{"formula": "interstitial H near the interface of orthorhombic HfO2(100) on amorphous SiO2", "case": "0.7 Å into the amorphous SiO2 from interface 1, bonded to 1 O at charge +1, bonded to 1 Si at charge -1", "xc": "DFT-r2SCAN", "remark": "one site in one model; the same calculation in HSE06 missed its lab check", "trap energy above the o-HfO2 valence band maximum, +1/-1 transition [eV]": 3.20}